Calculated properties

r²SCAN+U predicts that monoclinic Cu2FeO2(BO3) [P21/c] has a magnetization M of 0.0 μB per atom.
the Boltzmann equation for a metal (on r²SCAN's electron-phonon coupling, with PBEsol's spin-orbit correction) predicts that rhombohedral Hf2PSe2 [R-3m] has an electron λ_mfp (300 K, r2SCAN, any SOC correction applied) of 4.6 nm, an intrinsic (phonon-limited) resistivity ρ at 300 K of 52.82 μΩ-cm, a r2SCAN resistivity of a square wire of width 8 nm at 300 K, including any spin-orbit correction of 50.1 μΩ-cm, a Drude relaxation time at 300 K (r2SCAN, with any spin-orbit correction) of 6.4 fs, a r2SCAN electrical resistivity anisotropy ratio (max/min, including any SOC correction) of 12.85 and a phonon-limited resistivity at 300 K along the most conductive direction (r2SCAN, with any spin-orbit correction) of 36.59 μΩ-cm.